First-principles data

AgZn intermetallic (R-3m) by DFT (r2SCAN) → bulk modulus B_0 104 GPa
ZnGeN2 (R-3m) by DFT (PBE) → bulk modulus B_0 195 GPa
MnFeCo6 (P4/mmm) by PET-OMat-S (machine-learned potential) → bulk modulus B_0 98 GPa
Al by DFT (PBE) → bulk modulus B_0 80 GPa; vs experiment: bulk modulus 75 GPa (adiabatic)
Mn (Fm-3m) by DFT (PBE) (remark: doubtful) → bulk modulus B_0 282 GPa; vs experiment: Mn (cubic, I-43m): bulk modulus 125 GPa (293 K, adiabatic)
magnesium cadmium cobalt oxide Mg2CdCo3O6 (R3) by MACE-MPA-0 (machine-learned potential) (remark: not the ground state) → bulk modulus B_0 128 GPa
In2TeSe (R3m) by PET-OMat-S+D3(BJ) (machine-learned potential) → bulk modulus B_0 25 GPa
Na (Im-3m) by DFT (PBEsol) → bulk modulus B_0 8 GPa; vs experiment: bulk modulus 6.42 GPa
cadmium indium tin oxide CdIn2SnO6 (P-3m1) by MACE-MPA-0+D3(BJ) (machine-learned potential) → bulk modulus B_0 147 GPa
β-Pd3Mg (Pm-3m) by PET-OMAD-S (machine-learned potential) → bulk modulus B_0 148 GPa
Te (C2/m) by SevenNet-0 (machine-learned potential) (remark: doubtful) → bulk modulus B_0 49 GPa; vs experiment: Te (trigonal, P3121): bulk modulus 22 GPa
L12 Ni3Co (Pm-3m) by SevenNet-l3i5 (machine-learned potential) → bulk modulus B_0 240 GPa
ZrGe3O8 (Cmmm) by DFT-LDA → bulk modulus B_0 238 GPa
Mg4S3Te (P3m1) by MACE-MPA-0 (machine-learned potential) → bulk modulus B_0 47 GPa
MnGeO4 (Cmmm) by SevenNet-l3i5 (machine-learned potential) (remark: not the ground state) → bulk modulus B_0 229 GPa
Cu3Pt (Pm-3m) by rev-vdW-DF2 → bulk modulus B_0 178 GPa
lithium lead hydride LiPbH3 (Pm-3m) by DFT-LDA → bulk modulus B_0 52 GPa
Ga4SbAs3 (P-43m) by DFT (PBE) → bulk modulus B_0 55 GPa
CdSe (Fm-3m) by PW91 → bulk modulus B_0 63 GPa; vs experiment: bulk modulus 74 GPa (6-coordinate, high-pressure phase)
Mg3CdN2I2 (Cmm2) by DFT (PBEsol) → bulk modulus B_0 56 GPa
Ti2SSe3 (P3m1) by DFT-LDA → bulk modulus B_0 47 GPa
Ti6CrC4Si (P-6m2) by PET-OMat-S (machine-learned potential) → bulk modulus B_0 200 GPa
Ga3PAs2 (I-4m2) by SevenNet-l3i5 (machine-learned potential) → bulk modulus B_0 66 GPa
zinc-blende GaN (F-43m) by DFT (PBE) → bulk modulus B_0 172 GPa; vs experiment: GaN (hexagonal, P63mc): bulk modulus 188 GPa
cadmium mercury telluride CdHg3Te4 (P-43m) by DFT (r2SCAN) → bulk modulus B_0 40 GPa
SnSiO4 (Cmmm) by DFT (PBEsol) → bulk modulus B_0 241 GPa
CoPtPdRu intermetallic (Pmmm) by PET-OMat-S (machine-learned potential) → bulk modulus B_0 204 GPa
Cr3GeO8 (Pmmm) by PET-OMat-S (machine-learned potential) → bulk modulus B_0 200 GPa
scandium lutetium fluoride ScLuF6 (P2/m) by SevenNet-l3i5 (machine-learned potential) → bulk modulus B_0 95 GPa
InAgKCsCl6 (P42/mmc) by PET-OMat-S (machine-learned potential) → bulk modulus B_0 22 GPa
zinc titanium oxide ZnTiO3 (Pm-3m), pressurized to 3 GPa by DFT (PBE) → bulk modulus B_0 191 GPa
B4N3P (P-43m) by PET-OMAD-S (machine-learned potential) → bulk modulus B_0 280 GPa